Calculated properties

Within r2SCAN, the (11-20) surface plane of NiGaGe (nickel gallium germanide) [R-3m] (ISPIN = 1) is found to have an E_surf of 1.21 J/m².

ScSbO4 [Pnc2] was studied in r²SCAN+rVV10, where its crystal density equals 5.54 g/cm^3 and its cohesion energy equals 5.69 eV atom⁻¹.

Within r2SCAN, the (10-11) surface of YPt7O15F [R3] is found to have an E_surf of 1.22 J/m².

The (100) surface of rock-salt MgSe [Fm-3m] was studied in r2SCAN, where its E_surf equals 0.40 J/m².

Na3AgAl4O8 (sodium silver aluminum oxide) [P-4] was studied in derived from HSE06, and from the study of self-trapping (r²SCAN, with the carrier's self-interaction removed), with any spin-orbit correction, where its calculated band gap (including any spin-orbit correction) minus the self-trapped hole level depth equals 1.83 eV.

Within the RPA on parting layers (on PBEsol's orbitals, with r²SCAN+D4's spacing and relaxation), tungsten disulphide [P-62c] is found to have an ACFDT-RPA exfoliation energy E_exf of 15.2 meV/Å².

SbS [C2/c] was studied in PBEsol, where its crystal density equals 4.63 g/cm^3 and its energy above the convex hull of competing phases equals 47 meV atom⁻¹.

Within r2SCAN, Ta5Au4C3 [P-3m1] is found to have a net magnetic moment μ of 0.00 μB/atom.

Within r2SCAN, Hg2Mn2O7 [Fd-3m] is found to have a crystal density of 8.53 g/cm^3, an energy above the convex hull of competing phases of 107 meV atom⁻¹, a cohesion energy of 3.62 eV atom⁻¹ and an electronic DOS g(EF) of 0.35 per eV per atom.

Within r2SCAN, Rb2Ba3Mo3Re2O20 [I41/a] is found to have a bulk modulus of 43 GPa.

Co7CuAs16O48 [C2/m] was studied in HSE06 (remark: the magnetic order is undecided), where its maximum local magnetic moment equals 2.69 Bohr magnetons, its magnetisation μ0M equals 0.03 T and its magnetic energy difference ΔE = E_other − EFM (lowest-energy other order) equals -5 meV per magnetic atom.

K3Bi3HfS8 (potassium bismuth hafnium sulfide) [R-3m] was studied in r²SCAN+rVV10, where its shear modulus equals 29 GPa and its tensile modulus equals 72 GPa.

Within r2SCAN, SrCdO2 (strontium cadmium oxide) [R-3m] is found to have a volume of 20.1 Å^3/atom.

Within HSE06, VIn5Hg2Rb8Te16 [P-42m] is found to have a calculated energy band gap of 1.24 eV.

Within r²SCAN+rVV10, the CdHgGeS4(1 1 0) surface [Pc] is found to have a χ (semilocal DFT) of 4.35 eV and a VBM depth below vacuum (semi-local functional) of 6.38 eV.

Within r2SCAN, Tc3C2 [R-3m] is found to have a crystal density of 9.86 g/cm^3, an energy above the convex hull of competing phases of 66 meV atom⁻¹, a cohesion energy of 6.81 eV atom⁻¹ and an electronic DOS g(EF) of 0.33 per eV per atom.

LaBiAl2O6 (lanthanum bismuth aluminum oxide) [R3] was studied in r2SCAN, where its formation energy from the elements equals -2.95 eV atom⁻¹.

Within r2SCAN, La2CuScO6 (lanthanum copper scandium oxide) [P21/c] is found to have a formation energy from the elements of -3.00 eV atom⁻¹.

CaCo2NiB2 (calcium cobalt nickel boride) [Cmmm] (ISPIN = 1) was studied in r2SCAN, where its crystal density equals 6.18 g/cm^3, its cohesion energy equals 5.02 eV atom⁻¹ and its electronic DOS g(EF) equals 0.59 per eV per atom.

Within the study of doping limits (r²SCAN+rVV10, against HSE06's band edges), InGa3Se5 (indium gallium selenide) [P1] is found to have a p-type pinning energy relative to the VBM of 0.57 eV, an n-type doping limit below the conduction band minimum of 1.31 eV and a min(n-type doping limit below CBM, p-type doping limit above VBM) of 0.57 eV.

Within r²SCAN+rVV10, Mg27Te16Se7S4 [F-43m] is found to have a formation energy from the elements of -1.17 eV atom⁻¹.

Within r²SCAN+rVV10, CdZnSn2N4 (cadmium zinc tin nitride) [I-4] is found to have a volume of 14.4 Å^3/atom.

Within HSE06, Ga2ZrSe4 (gallium zirconium selenide) [P3m1] is found to have a calculated energy band gap of 1.16 eV.

Ga7Hg16Ag8GdS32 [P-42m] was studied in r2SCAN, where its shear modulus equals 15 GPa and its tensile modulus equals 43 GPa.